Computed values

| Crystal | Symmetry | System | Theory | Remark | Result |
|---|---|---|---|---|---|
| wurtzite GaN | P6_3mc | interstitial As (As_i), in the q = +3 charge state | HSE | - | distance from As to N (the nearest N) 1.80 Å; stretching force constant between As and N (the nearest N) 18.8 eV/Å²; distance from As to N (the 2nd nearest N) 1.97 Å; stretching force constant between As and N (the 2nd nearest N) 5.7 eV/Å²; distance from As to N (the 3rd nearest N) 2.06 Å; stretching force constant between As and N (the 3rd nearest N) 2.1 eV/Å² |
| indium zinc oxide (amorphous, 1 In per 5 Zn) | - | Zn atom (bonded to 4 O; 3.54 Å from the defect) at an O vacancy (charge 0; the missing O was bonded to 1 In and 3 Zn; nearest metals Zn at 1.7 Å, Zn at 1.9 Å, Zn at 2.0 Å, In at 2.6 Å and Zn at 3.1 Å) | r²SCAN | not checked against measurements; a learned potential made the glass; it may ionize in a larger cell; with the core hole its sign may differ | initial-state Zn 1s binding-energy shift (relative to its element's mean in the defect-free film) 0.16 eV; initial-state Zn 1s binding-energy shift (relative to the same atom without the defect) 0.04 eV |
| inward diffusion of S at the Si-terminated NbSi2(10-12) surface | - | 1.0 S atoms/nm², from its most stable site on the surface to that up to 2.15 Å deep | RPBE + harmonic transition-state theory on rescaled rev-vdW-DF2 geometries and vibrations | not checked against measurements; a lower route may have been missed; rough, as the saddle is mainly a motion of other atoms; the saddle leads to a state with a displaced host atom | log10 of the rate constant in s⁻¹ (200 °C) -43.7; log10 of the rate constant in s⁻¹ (300 °C) -33.8; log10 of the rate constant in s⁻¹ (400 °C) -26.9 |
| interstitial H in amorphous In-Ta oxide (In:Ta = 5:1) | - | mean over sites, Fermi level at the conduction band minimum, against ½H2 | HSE | a learned potential made the glass; not checked against measurements; single trapped electrons weren't searched, and may be lower in hybrids | formation energy (charge +1) -0.62 eV; formation energy (charge -1, counting only the hydride at -1) 1.05 eV |
| the reaction CH3OH* → CH3O* + H* on Ru(10-15) precovered with 8.9 O per nm² | - | 1.35 nm² cell | rev-vdW-DF2 | the layer rearranges into a higher form than its reference, and a lower one may exist; the search may have missed a lower arrangement of the layer | O-H distance in the transition state (breaking bond) 1.43 Å; magnitude of the transition state's imaginary frequency (rigid slab) 1152 cm-1; net Bader charge on the adsorbate in the transition state -0.25 e; zero-point correction to the forward barrier -0.25 eV |
| zinc-blende GaAs | F-43m | missing As atom complexed with Ga on the As site (v_As–Ga_As), spin-polarized, total moment 0 μB at charge state +1 and 1 μB at charge state 0, not the lowest-energy structure but a metastable one at charge state 0 | HSE | such barriers missed their lab check, and real ones can be far lower | classical capture barrier from the configuration-coordinate curves (hole capture at charge 0) 0.11 eV |
| GaN with 4.17% cation-site Cr doping in the layered-hexagonal (h-BN-type) phase, layers held planar | - | zero external stress, random alloy modelled by one Ga46Cr2N48 SQS | r²SCAN+rVV10 | not checked against measurements | energy relative to the wurtzite phase 446.1 meV per formula unit |
| substitutional I at the Ni site 5.0 Å below the Ni/Si-terminated NiSi(010) surface | - | lattice constants ordered b < a < c | rev-vdW-DF2 | metastable, as a structure with a displaced host atom lies lower | height of I above the clean surface's top atoms -4.76 Å; displacement of I from the lattice site 0.57 Å; distance from I to the nearest Ni 2.43 Å; distance from I to the nearest Si 2.64 Å; Bader charge of I -0.27 e; largest displacement of a host atom 1.12 Å |
| RhCl(PF3)2(ads) → RhCl(PF3)(ads) + PF3(ads) on B-covered Rh(111), initial B coverage 23.5 atoms nm⁻² | - | A = 1.57 nm² | optB88-vdW//rev-vdW-DF2 | the same calculation in rev-vdW-DF2 missed its lab check on clean surfaces' barriers; the surface itself rearranges; a bond is so stretched that an adsorbate may be little more than its pieces; the layer rearranges into a higher form than its reference, and a lower one may exist; it may split as it lands; the layer has a lower arrangement that the search missed; the barrier may be far too high, as the path may not begin at the reactant's lowest pose; the search may have missed a lower arrangement of the layer | activation barrier from the adsorbed reactant 0.99 eV |
| a-InGaZnO (In:Ga:Zn = 2:3:1) | - | O atom (bonded to 1 In and 3 Ga; to 1 In and 2 Ga without the defect; 3.58 Å from the defect) at an O vacancy holding one H (charge -1; as H on metal; the missing O was bonded to 1 In and 2 Ga; nearest metals In at 1.8 Å, Ga at 1.8 Å, Ga at 2.4 Å, Zn at 2.8 Å and In at 2.9 Å) | HSE06 on r²SCAN geometries | such values missed their lab check; a learned potential made the glass; metals trap two of the electrons, and in HSE06 such forms are almost never as stable as charge +1 | quadrupole coupling C_Q of ¹⁷O -2.80 MHz |
| a-Hf2Si2O5N2 | - | reaction Si-N + HBr → Si-Br + H-N of one molecule with one Si-N bond, at one 1.75 Å bond picked for a low transition state and as typical, with the attacked Si bonded to 2 O and 2 N, and the leaving N to 3 Si at angles of 110° and 120° to the bond, before the molecule comes | r²SCAN+rVV10 | a learned potential made the glass | Bader charge of the attacked Si 3.15 e; Bader charge of the leaving N -2.30 e |
| diamond-cubic Ge | Fd-3m | substitutional Pd impurity (Pd_Ge), at the measured lattice, charge -2, atom: Ge with 1 Pd at 2.38 Å and 3 Ge at 2.43 to 2.46 Å, 2.4 Å from the defect | r²SCAN | the ground state's spin is unsure | Bader charge of Ge (ground state) 0.12 e; change in the Bader charge of Ge (from the perfect crystal) 0.12 e |